Relaxed structures from a DFT study of Na at the coincidence interface of Cu(111) with β-Si3N4(0001)

They can include metastable forms and reference structures, such as a clean host or a free molecule. Learned potentials proposed many of the starting structures, and made any amorphous part.

A slab (Cu59N32NaSi24), relaxed in r2SCAN with the first 23 atoms held:
116
Lattice="7.5849 0 0 -3.7924 6.5687 0 0 0 37.65" pbc="T T F"
N 2.398 0.211 15.464
N 6.218 1.977 15.464
Si 0.215 2.674 15.516
N 0.006 4.386 15.549
N 2.779 4.402 15.464
Si -1.581 5.061 15.516
Si 1.384 5.423 15.516
Si 2.376 1.151 16.909
Si 5.415 1.488 16.909
N 1.024 2.183 16.947
N 3.798 2.197 16.91
Si 3.604 3.951 16.909
N -2.411 4.607 16.947
N 1.406 6.37 16.947
Cu 0.073 2.856 18.585
Cu -1.353 5.094 18.585
Cu 1.298 5.21 18.585
Cu 3.698 0.677 18.944
Cu 5.165 2.87 18.944
Cu 2.532 3.043 18.944
Cu 1.276 0.68 18.962
Cu 6.373 0.77 18.962
Cu 3.747 5.14 18.962
Na 3.717 2.176 5.673
N 0.032 4.358 6.487
N 2.459 0.248 6.718
N 6.098 1.998 6.685
Si 0.088 2.526 6.689
N 2.869 4.334 6.698
Si 1.486 5.126 6.978
Si -1.351 5.224 7.006
Si 5.391 1.486 8.128
N 3.79 2.178 8.142
Si 2.373 1.166 8.158
N 0.976 2.186 8.18
Si 3.64 3.908 8.157
N -2.34 4.583 8.226
N 1.399 6.306 8.201
N 6.194 1.925 9.634
Si 0.179 2.645 9.647
N 0.019 4.38 9.62
N 2.839 4.407 9.646
N 2.368 0.232 9.655
Si -1.564 5.082 9.713
Si 1.421 5.396 9.7
Si 2.403 1.171 11.112
Si 5.38 1.505 11.105
N 1.002 2.187 11.105
N 3.796 2.189 11.101
Si 3.607 3.9 11.117
N -2.394 4.601 11.134
N 1.412 6.351 11.125
N 2.383 0.224 12.564
N 6.209 1.959 12.558
Si 0.203 2.669 12.577
N 0.008 4.386 12.572
N 2.798 4.401 12.563
Si -1.575 5.071 12.596
Si 1.393 5.412 12.591
Si 2.407 1.169 14.024
Si 5.384 1.508 14.022
N 1.009 2.186 14.026
N 3.798 2.195 14.031
Si 3.602 3.911 14.026
N -2.402 4.614 14.034
N 1.411 6.356 14.031
Cu 0.004 4.389 20.652
Cu 5.05 0.001 20.928
Cu -1.216 2.216 20.942
Cu 1.265 2.213 20.926
Cu -2.512 4.384 20.927
Cu 2.492 4.417 20.941
Cu -1.267 6.529 20.942
Cu 0.004 0.009 20.981
Cu 3.798 2.198 20.956
Cu 0.002 1.48 23.007
Cu 2.522 1.464 22.984
Cu 5.066 1.474 22.99
Cu -1.25 3.672 22.961
Cu 1.243 3.672 22.961
Cu 3.783 3.671 22.985
Cu -2.528 5.846 23.01
Cu -0.001 5.834 22.96
Cu 2.519 5.853 23.006
Cu 3.79 0.74 25.035
Cu 2.516 2.934 25.035
Cu 5.053 2.943 25.034
Cu 1.256 0.748 25.061
Cu 6.317 0.742 25.06
Cu -0.004 2.941 25.059
Cu -1.263 5.119 25.052
Cu 1.252 5.124 25.058
Cu 3.789 5.126 25.061
Cu -0.01 0.018 27.124
Cu 2.521 0.019 27.102
Cu 5.045 0.021 27.112
Cu 1.256 2.212 27.116
Cu 3.78 2.209 27.091
Cu 6.307 2.21 27.102
Cu -2.536 4.397 27.112
Cu -0.013 4.398 27.14
Cu 2.517 4.396 27.106
Cu 5.044 1.481 29.137
Cu -0.013 1.517 29.168
Cu 2.501 1.502 29.155
Cu -1.266 3.678 29.197
Cu 1.248 3.673 29.191
Cu 3.753 3.674 29.157
Cu -2.504 5.844 29.157
Cu -0.013 5.844 29.193
Cu 2.487 5.839 29.17
Cu 1.252 0.71 31.091
Cu 3.762 0.812 31.095
Cu 6.299 0.756 31.117
Cu 4.974 2.921 31.096
Cu 3.835 5.159 31.092

A slab (Cu60N32NaSi24), relaxed in r2SCAN with the first 23 atoms held:
117
Lattice="7.5849 0 0 -3.7924 6.5687 0 0 0 37.65" pbc="T T F"
N 2.398 0.211 15.464
N 6.218 1.977 15.464
Si 0.215 2.674 15.516
N 0.006 4.386 15.549
N 2.779 4.402 15.464
Si -1.581 5.061 15.516
Si 1.384 5.423 15.516
Si 2.376 1.151 16.909
Si 5.415 1.488 16.909
N 1.024 2.183 16.947
N 3.798 2.197 16.91
Si 3.604 3.951 16.909
N -2.411 4.607 16.947
N 1.406 6.37 16.947
Cu 0.073 2.856 18.585
Cu -1.353 5.094 18.585
Cu 1.298 5.21 18.585
Cu 3.698 0.677 18.944
Cu 5.165 2.87 18.944
Cu 2.532 3.043 18.944
Cu 1.276 0.68 18.962
Cu 6.373 0.77 18.962
Cu 3.747 5.14 18.962
Na 0.016 0.059 5.676
N 0.011 4.42 6.512
N 2.203 0.257 6.709
N 6.317 1.861 6.727
N 2.897 4.537 6.7
Si 1.505 5.42 6.742
Si -1.381 5.258 7.037
Si -0.014 2.814 7.076
Si 2.406 1.202 8.12
Si 5.391 1.489 8.117
N 3.813 2.208 8.074
Si 3.615 3.935 8.099
N -2.313 4.53 8.238
N 1.303 6.35 8.21
N 1.081 2.33 8.258
N 2.35 0.254 9.628
N 6.226 1.924 9.634
N 0.007 4.394 9.65
N 2.842 4.433 9.62
Si 0.198 2.676 9.73
Si -1.574 5.095 9.72
Si 1.417 5.414 9.661
Si 2.422 1.173 11.105
Si 5.388 1.505 11.098
N 1.023 2.193 11.146
N 3.806 2.2 11.077
Si 3.601 3.916 11.094
N -2.401 4.619 11.138
N 1.409 6.353 11.115
N 2.396 0.227 12.559
N 6.212 1.96 12.558
Si 0.204 2.673 12.601
N 0.006 4.386 12.58
N 2.796 4.401 12.554
Si -1.575 5.074 12.597
Si 1.394 5.416 12.581
Si 2.413 1.168 14.023
Si 5.384 1.507 14.021
N 1.013 2.183 14.037
N 3.8 2.198 14.027
Si 3.6 3.914 14.019
N -2.405 4.619 14.034
N 1.412 6.356 14.029
Cu 0.005 4.387 20.652
Cu -1.215 2.215 20.941
Cu 1.266 2.21 20.925
Cu -2.511 4.383 20.926
Cu 2.494 4.415 20.941
Cu -1.266 6.528 20.941
Cu 1.258 6.567 20.927
Cu 0.004 0.008 20.981
Cu 3.797 2.197 20.958
Cu 0.002 1.477 23.006
Cu 2.522 1.46 22.987
Cu 5.067 1.471 22.989
Cu -1.251 3.67 22.96
Cu 1.245 3.669 22.956
Cu 3.783 3.669 22.988
Cu -2.527 5.843 23.007
Cu -0.001 5.831 22.959
Cu 2.52 5.85 23.005
Cu 3.792 0.737 25.037
Cu -0.002 2.936 25.05
Cu 2.516 2.93 25.035
Cu 5.054 2.938 25.037
Cu 1.253 5.12 25.049
Cu 1.254 0.742 25.062
Cu 6.319 0.737 25.062
Cu -1.265 5.116 25.051
Cu 3.79 5.125 25.061
Cu 2.52 0.011 27.103
Cu 5.047 0.011 27.11
Cu 7.575 0.013 27.141
Cu -1.272 2.205 27.1
Cu 1.253 2.206 27.111
Cu 3.782 2.202 27.096
Cu -2.535 4.394 27.112
Cu -0.01 4.392 27.124
Cu 2.517 4.394 27.1
Cu 2.498 1.464 29.137
Cu 5.06 1.466 29.137
Cu 3.777 3.684 29.137
Cu -0.015 1.512 29.185
Cu -1.263 3.674 29.186
Cu 1.235 3.676 29.188
Cu -2.511 5.839 29.184
Cu -0.015 5.836 29.186
Cu 2.483 5.834 29.187
Cu 1.248 0.745 31.134
Cu 6.308 0.742 31.135
Cu 3.779 0.786 31.123
Cu 2.553 2.912 31.124
Cu 5.005 2.912 31.123
Cu 3.781 5.126 31.135

A slab (Cu60N32NaSi24), relaxed in r2SCAN with the first 23 atoms held:
117
Lattice="7.5849 0 0 -3.7924 6.5687 0 0 0 37.65" pbc="T T F"
N 2.398 0.211 15.464
N 6.218 1.977 15.464
Si 0.215 2.674 15.516
N 0.006 4.386 15.549
N 2.779 4.402 15.464
Si -1.581 5.061 15.516
Si 1.384 5.423 15.516
Si 2.376 1.151 16.909
Si 5.415 1.488 16.909
N 1.024 2.183 16.947
N 3.798 2.197 16.91
Si 3.604 3.951 16.909
N -2.411 4.607 16.947
N 1.406 6.37 16.947
Cu 0.073 2.856 18.585
Cu -1.353 5.094 18.585
Cu 1.298 5.21 18.585
Cu 3.698 0.677 18.944
Cu 5.165 2.87 18.944
Cu 2.532 3.043 18.944
Cu 1.276 0.68 18.962
Cu 6.373 0.77 18.962
Cu 3.747 5.14 18.962
N 0.005 4.386 6.496
N 2.366 0.26 6.712
N 6.191 1.925 6.712
N 2.837 4.405 6.712
Si -0.026 2.71 6.966
Si 1.473 5.198 6.966
Si -1.431 5.252 6.966
Si 2.403 1.184 8.116
Si 5.373 1.495 8.116
Si 3.619 3.911 8.116
N 3.798 2.197 8.156
N 1.031 2.269 8.218
N -2.34 4.557 8.218
N 1.326 6.332 8.218
N 2.349 0.248 9.64
N 6.21 1.916 9.64
N 0.006 4.386 9.644
N 2.835 4.426 9.64
Si 0.184 2.659 9.695
Si -1.579 5.095 9.695
Si 1.412 5.404 9.695
Si 2.412 1.171 11.1
Si 5.38 1.509 11.1
N 1.013 2.193 11.131
N 3.798 2.197 11.11
Si 3.603 3.911 11.1
N -2.397 4.611 11.131
N 1.402 6.355 11.131
N 2.387 0.226 12.563
N 6.211 1.96 12.563
Si 0.203 2.672 12.588
N 0.006 4.386 12.589
N 2.797 4.404 12.563
Si -1.577 5.072 12.588
Si 1.392 5.414 12.588
Si 2.409 1.169 14.017
Si 5.383 1.508 14.017
N 1.01 2.185 14.037
N 3.798 2.196 14.043
Si 3.603 3.913 14.017
N -2.403 4.617 14.037
N 1.41 6.357 14.038
Cu 0.005 4.389 20.653
Cu 5.052 0.001 20.926
Cu -1.214 2.217 20.938
Cu 1.267 2.211 20.925
Cu -2.512 4.385 20.925
Cu 2.495 4.417 20.938
Cu -1.266 6.531 20.939
Cu 0.005 0.01 20.981
Cu 3.798 2.199 20.959
Cu 0.002 1.48 23.005
Cu 2.522 1.464 22.988
Cu 5.068 1.474 22.99
Cu -1.25 3.673 22.956
Cu 1.246 3.672 22.952
Cu 3.784 3.673 22.989
Cu -2.527 5.847 23.006
Cu -0.001 5.836 22.956
Cu 2.521 5.853 23.004
Cu 3.792 0.741 25.036
Cu -0.002 2.943 25.043
Cu 2.516 2.936 25.034
Cu 5.054 2.942 25.035
Cu -1.265 5.121 25.045
Cu 1.253 5.125 25.043
Cu 1.253 0.746 25.063
Cu 6.321 0.741 25.064
Cu 3.79 5.132 25.063
Cu 2.519 0.015 27.1
Cu 5.05 0.013 27.108
Cu -1.267 2.211 27.097
Cu 1.249 2.212 27.108
Cu 3.783 2.208 27.093
Cu -2.532 4.403 27.109
Cu -0.01 4.398 27.119
Cu 2.516 4.403 27.097
Cu -0.009 0.018 27.155
Cu 2.495 1.472 29.126
Cu 5.061 1.474 29.127
Cu 3.776 3.693 29.127
Cu -0.016 1.518 29.203
Cu -1.267 3.678 29.181
Cu 1.238 3.681 29.183
Cu -2.512 5.844 29.202
Cu -0.017 5.849 29.181
Cu 2.482 5.842 29.205
Cu 3.779 0.807 31.12
Cu 2.559 2.916 31.121
Cu 4.995 2.916 31.12
Cu 1.257 0.753 31.16
Cu 6.3 0.756 31.163
Cu 3.778 5.125 31.162
Na -0.017 4.409 31.841
